| compound | space group | system | functional | remark | result |
|---|---|---|---|---|---|
| Cu2HgGeS2Te2 | #5 | under biaxial strain of +2% in the (010) plane, other dimensions fixed | r2SCAN | - | mean distance to the nearest neighbour 2.437 Å; shortest distance from Te to its first shell of neighbours 2.628 Å; longest distance from Te to its first shell of neighbours 2.825 Å |
| WRuCoNi | #47 | under biaxial strain of +3% in the (001) plane, other dimensions fixed | r2SCAN | - | mean distance to the nearest neighbour 2.644 Å; shortest distance from Ni to its first shell of neighbours 2.644 Å; longest distance from Ni to its first shell of neighbours 2.665 Å |
| Cr2AlB | #194 | +1.6% strain along [11-20], no Poisson relaxation | r2SCAN | - | mean distance to the nearest neighbour 2.160 Å; shortest distance from Cr to its first shell of neighbours 2.003 Å; longest distance from Cr to its first shell of neighbours 2.014 Å |
| Rb4IrO4 | #12 | in the Cs4IrO4 lattice | r2SCAN | - | mean distance to the nearest neighbour 2.338 Å; mean distance from the Rb site to its first shell of neighbours 2.996 Å |
| InAl2P3 | #44 | in the InAl2As3 lattice | PBEsol | - | mean distance to the nearest neighbour 2.477 Å; mean distance from the P site to its 4 nearest neighbours 2.518 Å |
| InAl3Sb4 | P-4m2 | on the lattice of GaAl3Sb4 | PBEsol | - | mean distance to the nearest neighbour 2.650 Å; mean distance from the In site to its 4 nearest neighbours 2.752 Å |
| ZrTa | #129 | in the ZrMo lattice | r2SCAN | - | mean distance to the nearest neighbour 2.838 Å; mean distance from the Ta site to its 13 nearest neighbours 2.997 Å |
| CsCl-type RuSi | - | -3.6% strain along [111], no Poisson relaxation | r2SCAN | - | mean distance to the nearest neighbour 2.432 Å; shortest distance from Si to its first shell of neighbours 2.432 Å; longest distance from Si to its first shell of neighbours 2.513 Å |
| TlCdRhBr6 | #149 | in the TlCdRhCl6 lattice | HSE06 | - | mean distance to the nearest neighbour 2.563 Å; mean distance from the Br site to its 2 nearest neighbours 2.584 Å |
| CaScTaCu2 | I-4m2 | - | r2SCAN | doubtful: two programs disagree under PBEsol | mean distance to the nearest neighbour 2.656 Å; lattice constant a 4.313 Å; lattice constant c 10.83 Å; mean distance from the Cu site to its 5 nearest neighbours 2.586 Å |
| P2Se3 | P-3m1 | on the lattice of As2Se3 | r²SCAN+D3(BJ) | - | mean distance to the nearest neighbour 2.598 Å; mean distance from the P site to its 6 nearest neighbours 2.644 Å |
| ZnIr2Ga | Fm-3m | on the lattice of ZnCo2Ga | r2SCAN | - | mean distance to the nearest neighbour 2.456 Å; mean distance from the Ir site to its 8 nearest neighbours 2.456 Å |
| Al2Si2O7 | #12 | in the Sc2Si2O7 lattice | HSE06 | - | mean distance to the nearest neighbour 1.725 Å; mean distance from the Al site to its 6 nearest neighbours 2.085 Å |
| AlNH2 | P3m1 | on the lattice of GaNH2 | r²SCAN+D3(BJ) | - | mean distance to the nearest neighbour 1.319 Å; mean distance from the Al site to its first shell of neighbours 1.608 Å |
| metacinnabar (HgS) | - | +2.4% shear, axes [110] and [001] | PBEsol | - | mean distance to the nearest neighbour 2.548 Å; shortest distance from Hg to its first shell of neighbours 2.548 Å; longest distance from Hg to its first shell of neighbours 2.552 Å |
| LaNiBi | #216 | +2.4% shear, axes [001] and [110] | HSE06 | - | mean distance to the nearest neighbour 2.863 Å; shortest distance from Bi to its first shell of neighbours 2.856 Å; longest distance from Bi to its first shell of neighbours 2.939 Å |